Calculated properties

Formula & Space group & Case & Method & Remark & Highest phonon wavenumber at q = 0 (without LO–TO splitting) [1/cm] \\
\hline
MgZnO$_{2}$ & R3m, no. 160 & -1.2% biaxial strain in the (0001) plane & r²SCAN & without LO-TO splitting & 565 \\